Relaxed structures from a DFT study of gaseous Ni(OH)(hfac); name: (hexafluoroacetylacetonato)(hydroxo)nickel

They can include metastable forms and fragments. An ion may have rearranged or come apart. Learned potentials proposed many of the starting structures.

The neutral form of Ni(OH)(hfac) (5 C, 6 F, 2 H, 1 Ni and 3 O atoms, triplet), relaxed in ωB97X-D3(BJ):
17
pbc="F F F"
Ni -1.562 -1.05 1.487
O -2.713 -2.3 1.887
H -2.92 -3.003 1.263
F -0.773 -1.11 -3.105
C 0.327 -1.11 -2.339
F 1.243 -0.325 -2.927
F 0.813 -2.358 -2.296
C -0.029 -0.634 -0.91
O -0.876 -1.357 -0.339
C 0.601 0.519 -0.4
C 0.315 0.988 0.878
C 1.027 2.256 1.396
F 1.711 1.972 2.513
F 1.887 2.762 0.499
F 0.121 3.202 1.683
O -0.493 0.496 1.724
H 1.322 1.051 -1.015

The cation of Ni(OH)(hfac) (5 C, 6 F, 2 H, 1 Ni and 3 O atoms, charge +1, doublet), relaxed in ωB97X-D3(BJ):
17
pbc="F F F"
Ni -1.425 -1.288 1.644
O -2.395 -2.604 2.125
H -2.673 -3.393 1.642
F -0.063 -0.014 -3.196
C 0.306 -1.041 -2.423
F 1.632 -1.192 -2.499
F -0.305 -2.144 -2.803
C -0.051 -0.687 -0.952
O -0.77 -1.436 -0.304
C 0.519 0.559 -0.43
C 0.263 1.023 0.928
C 0.915 2.375 1.334
F 0.618 2.684 2.579
F 2.238 2.256 1.186
F 0.462 3.315 0.499
O -0.427 0.422 1.751
H 1.156 1.166 -1.082

The anion of Ni(OH)(hfac) (5 C, 6 F, 2 H, 1 Ni and 3 O atoms, charge -1, doublet), relaxed in ωB97X-D3(BJ):
17
pbc="F F F"
Ni 1.386 1.799 0.896
O 2.485 3.151 1.537
H 1.958 3.853 1.933
F -1.081 -1.674 2.93
C -0.408 -2.02 1.815
F -1.187 -2.902 1.147
F 0.694 -2.692 2.204
C -0.031 -0.771 0.982
O 0.663 0.054 1.607
C -0.49 -0.703 -0.347
C -0.167 0.397 -1.163
C -0.686 0.396 -2.622
F 0.339 0.43 -3.497
F -1.455 1.477 -2.865
F -1.431 -0.69 -2.932
O 0.504 1.407 -0.875
H -1.092 -1.513 -0.749

The neutral form of Ni(hfac) (5 C, 6 F, 1 H, 1 Ni and 2 O atoms, doublet), relaxed in ωB97X-D3(BJ):
15
pbc="F F F"
Ni 0.293 -1.672 -2.222
F -2.998 1.272 -1.031
C -2.531 0.444 -0.082
F -3.436 -0.527 0.106
F -2.434 1.143 1.061
C -1.182 -0.163 -0.533
O -1.293 -0.886 -1.561
C -0.028 0.147 0.206
C 1.264 -0.318 -0.093
C 2.433 0.114 0.821
F 3.359 0.771 0.104
F 2.045 0.918 1.824
F 3.016 -0.967 1.363
O 1.636 -1.07 -1.035
H -0.143 0.794 1.072

The cation of Ni(hfac) (5 C, 6 F, 1 H, 1 Ni and 2 O atoms, charge +1, triplet), relaxed in ωB97X-D3(BJ):
15
pbc="F F F"
Ni 1.78 1.24 1.709
F -1.161 -2.068 2.467
C -0.471 -2.178 1.331
F 0.513 -3.061 1.492
F -1.282 -2.593 0.362
C 0.147 -0.796 0.991
O 0.942 -0.378 1.905
C -0.186 -0.148 -0.201
C 0.32 1.103 -0.565
C -0.123 1.77 -1.895
F -0.811 2.874 -1.599
F 0.958 2.094 -2.6
F -0.889 0.952 -2.611
O 1.143 1.83 0.096
H -0.88 -0.641 -0.881

The anion of Ni(hfac) (5 C, 6 F, 1 H, 1 Ni and 2 O atoms, charge -1, triplet), relaxed in ωB97X-D3(BJ):
15
pbc="F F F"
Ni 0.28 -1.605 -2.164
F -3.06 1.278 -1.002
C -2.502 0.44 -0.078
F -3.462 -0.499 0.164
F -2.4 1.169 1.064
C -1.205 -0.162 -0.545
O -1.364 -0.903 -1.634
C -0.021 0.114 0.162
C 1.288 -0.326 -0.101
C 2.408 0.103 0.808
F 3.399 0.77 0.147
F 2.021 0.923 1.82
F 3.038 -0.95 1.407
O 1.716 -1.111 -1.081
H -0.135 0.758 1.033
